Calculated properties

NbVI6 [P-31m], +1.5% uniaxial strain along [11-20] by HSE06+D3(BJ) -> net spin moment 0.2 μB/atom
Ti2Fe2Ir2SnAl [P-4m2] by DFT (r2SCAN) -> net spin moment 0.1 μB/atom
HfFePd6 [P4/mmm], -1.6% biaxial strain in the (001) plane by DFT-PBEsol -> net spin moment 0.5 μB/atom
Mn8Co10NiPd [I4/mmm], +2.4% biaxial strain in the (001) plane by DFT (r2SCAN) -> net spin moment 1.9 μB/atom
L12 FePd3 [Pm-3m], at 5 GPa by r2SCAN-L -> net spin moment 1.1 μB/atom [observed: FePd3 (Cu3Au type, Pm-3m) at ambient pressure: saturation moment per atom 1.1 μB (atomically ordered, low temperature)]
KOsOCl4 [C2/m], +1.6% uniaxial strain along [010], other dimensions held by r2SCAN+D3(BJ) (remark: doubtful: the k-mesh, or the interpolation on it, may be too coarse) -> net spin moment 0.1 μB/atom
CrFe5Zn2 [I4/mmm] by DFT-PBEsol (remark: doubtful) -> net spin moment 0.6 μB/atom
VPt [Pm-3m] by PBEsol+SOC -> net spin moment 1.0 μB/atom
NiBeZn2S4 [I-42m] by optB86b-vdW -> net spin moment 0.2 μB/atom
NpSe [Pm-3m] by DFT-PBEsol -> net spin moment 2.3 μB/atom
Hf3MnCo2 [P-3m1] by DFT-PBEsol -> net spin moment 0.2 μB/atom
UCo2Ge2 [I4/mmm] by hybrid DFT (HSE06) -> net spin moment 0.8 μB/atom
MnFe8Ni3 [Pmmm] by HSE03 -> net spin moment 2.6 μB/atom
CoNi4Cu2 [C2/m] by OFR2 -> net spin moment 0.6 μB/atom
SrCaFeGeO6 [F-43m] by LDA (VWN) -> net spin moment 0.4 μB/atom
Mg2MnWO6 [P21/c] by DFT (r2SCAN) -> net spin moment 0.5 μB/atom